First-principles data

According to PBE+D3(BJ), a 2D slab of GaSe (gallium selenide) (2L, parallel orientation, Se eclipsing Se) has an ionization potential (IP) of 5.57 eV.
At the GW (G0W0@PBE) level, cubic GaN shows a calculated band gap of 2.43 eV. Experimentally, it has a band gap of 3.24 eV (zincblende, 300 K, direct).
According to DFT-PBEsol, the Mn-Pt-Pd-Ni compound MnPtPdNi in Pmmm has a ΔH_f of -0.20 eV per atom.
According to DFT-PBEsol, Ti4CN in I-4m2 has a V/N of 12.7 Å³ per atom.
At the DFT-PBEsol level, LaYCl6 (lanthanum yttrium chloride) in P-6 shows a V/N of 24.3 Å³ per atom.
At the optB86b-vdW level, In3GaTeSeS2 in P3m1 (1/1 superlattice) shows a calculated band gap of 0.57 eV.
At the DFT-PBEsol level, Bi2ScAlO6 (bismuth scandium aluminum oxide) in R3m (2/2 superlattice) shows an electron effective mass of 0.41 m_e.
At the DFT-r2SCAN level, Ge3Sn in P3m1 shows a ΔH_f of 0.07 eV per atom.